Relaxed structures from a DFT study of the aqueous cleavage of the Si-C bond of Si(OH)3-CH3 (a cluster model of a low-k organosilicate) by HF with H3O⁺; 3 further explicit waters, its parts already together

They can include metastable forms and fragments. Learned potentials proposed many of the starting structures.

An intermediate (1 C, 1 F, 16 H, 7 O and 1 Si atoms, charge +1, singlet), relaxed in B3LYP-D4 in a continuum of water:
26
pbc="F F F"
O 1.659 2.258 -1.089
Si 0.766 0.985 -0.888
O -0.733 1.163 -1.336
O 1.392 -0.37 -0.429
C 0.141 1.503 2.015
F -1.384 -2.599 -2.426
O -2.098 -1.728 1.298
O 4.122 2.461 -0.528
O -2.465 -0.757 -1.168
O 0.188 -2.493 -0.053
H 2.665 2.309 -0.856
H -1.431 0.427 -1.271
H 0.86 -1.292 -0.267
H 0.143 2.288 1.239
H -0.29 1.956 2.92
H 1.166 1.167 2.222
H -0.486 0.651 1.716
H -2.696 -2.418 1.628
H -2.475 -1.072 -0.222
H -2.012 -1.089 2.025
H 4.687 1.941 -1.124
H 4.325 2.13 0.363
H -1.869 -1.864 -1.976
H -3.376 -0.521 -1.407
H -0.207 -2.747 -0.91
H -0.588 -2.287 0.524

The reactants' complex (1 C, 1 F, 16 H, 7 O and 1 Si atoms, charge +1, singlet), relaxed in B3LYP-D4 in a continuum of water:
26
pbc="F F F"
O -1.709 0.946 0.707
Si -1.778 -0.726 0.645
O -0.77 -1.375 1.755
O -1.124 -1.096 -0.832
C -3.489 -1.345 0.892
F 1.531 2.826 -1.302
O 1.778 -0.261 1.398
O 0.687 2.006 0.929
O 1.604 -1.152 -1.15
O 2.279 0.981 -2.56
H -2.323 1.412 1.297
H 0.164 -1.066 1.775
H -1.551 -0.751 -1.632
H -3.889 -1.01 1.863
H -4.153 -0.973 0.096
H -3.504 -2.446 0.872
H 1.897 1.965 -1.894
H 1.234 1.166 1.158
H 1.93 -0.661 0.504
H 2.593 -0.375 1.911
H 1.012 2.355 0.032
H -0.265 1.681 0.815
H 1.927 -2.014 -1.456
H 0.619 -1.221 -1.111
H 2.055 0.138 -2.059
H 3.246 0.999 -2.652
